DFT results

α-quartz SiO2 in P3221, Cr on Si's site, charge -2, spin 2, about C2 symmetry, nucleus: O with 2 Si at 1.59 to 1.64 Å, 4.34 Å from the atom with the most spin, mean of 2 alike by DD-PBE0 on HSE06 geometries -> isotropic ¹⁷O hyperfine coupling a -0.46 MHz, axial ¹⁷O hyperfine coupling b (A∥ = a + 2b) -0.16 MHz, quadrupole coupling eQVzz/h of ¹⁷O -4.88 MHz, net spin on the atom (in its Voronoi cell) 0.002 electrons
monoclinic hafnia in P2₁/c, #14, Fe_Hf center, charge +2, spin 3, about C1 symmetry, nucleus: O with 1 Fe at 1.95 Å and 3 Hf at 2.24 to 2.64 Å, 1.95 Å from the atom with the most spin by HSE06 (remark: a lower, rearranged state exists) -> isotropic ¹⁷O hyperfine coupling a -6.82 MHz, axial ¹⁷O hyperfine coupling b (A∥ = a + 2b) -3.18 MHz, quadrupole coupling eQVzz/h of ¹⁷O -3.46 MHz, field-gradient asymmetry η 0.82, net spin on the atom (in its Voronoi cell) 0.138 electrons, net s spin on the atom (in its PAW sphere) 0.005 electrons